[rev-vdW-DF2] OH-terminated α-cristobalite SiO2(101) with 4.9 single Si-OH groups per nm², band of the O-H stretch of weakly hydrogen-bonded OH bonded to Hf and Si (one mode per cell) at the reacting site after the step In-O-H* + HfCl4 → In-O-HfCl3* + HCl (earlier: InMe3 binds at O-H and loses Me as CH4, then H2O replaces the grafted group's Me with OH, releasing CH4 (twice)), lateral cell size 1.6 nm² (remark: such values missed their lab check in r2SCAN+rVV10; the product may have lower forms): band position (harmonic approximation) = 3209 cm⁻¹
[r2SCAN+rVV10] (0001) surface of β-Si3N4 bearing 6.0 NH2 and 6.0 NH per square nanometer, band of the Si-N stretch of NH2 bonded to Si (mixed with the antisymmetric Si-N stretch of NH bonded to two Si; 3 modes per cell) at the reacting site after the step N-H* + N-Hf(NH2)3* → (N)2Hf(NH2)2* + NH3 (earlier: HfCl4 binds at N-H and loses Cl as HCl, then NH3 replaces the grafted group's Cl with NH2, releasing HCl (three times)), lateral cell size 1.5 nm² (remark: such values missed their lab check in r2SCAN+rVV10; the product may have lower forms; less sure, as it couples to atoms that were held): intensity-weighted mean harmonic frequency = 856 cm⁻¹, harmonic vibrational frequency upon H-to-D isotopic substitution = 744 cm⁻¹